InGaS2 (indium gallium sulfide) in P21/m by GGA-PBEsol → minimum optical phonon frequency ω_min at the Γ point (imaginary modes negative) 36.20 1/cm
ZrGeSeTe3 in Cmc21 by PET-MAD-S 1.6+D3(BJ) (machine-learned potential) → minimum optical phonon frequency ω_min at the Γ point (imaginary modes negative) 42.69 1/cm
intermetallic CaHf4Zn5 in P4/mmm by GGA-PBEsol → minimum optical phonon frequency ω_min at the Γ point (imaginary modes negative) 44.64 1/cm
CaRhNiSi2 (calcium rhodium nickel silicide) in I-4m2 by GGA-PBEsol → minimum optical phonon frequency ω_min at the Γ point (imaginary modes negative) 174.8 1/cm
intermetallic SrMg2AuGa in I4mm by PET-OMAD-S (machine-learned potential) → minimum optical phonon frequency ω_min at the Γ point (imaginary modes negative) 76.96 1/cm
YTi2Co2 in I4/mmm by SevenNet-0 (machine-learned potential) (remark: doubtful: it relaxed to a cell whose proportions differ from the given one's by over 8%) → minimum optical phonon frequency ω_min at the Γ point (imaginary modes negative) 116.2 1/cm
HfSbTe in Immm by SevenNet-0 (machine-learned potential) (remark: doubtful: it relaxed to a cell whose proportions differ from the given one's by over 8%) → minimum optical phonon frequency ω_min at the Γ point (imaginary modes negative) 50.96 1/cm
Sc2InAlN4 (scandium indium aluminum nitride) in P4/mmm by MACE-MPA-0+D3(BJ) (machine-learned potential) → minimum optical phonon frequency ω_min at the Γ point (imaginary modes negative) -116.0 1/cm